Simulation summary

r2SCAN meta-GGA run on tetragonal La₂MnZnAs₂O₂ (space group #115) finished: minimum La–O interatomic distance = 2.38 Å, minimum Mn–As interatomic distance = 2.56 Å, minimum Zn–As interatomic distance = 2.56 Å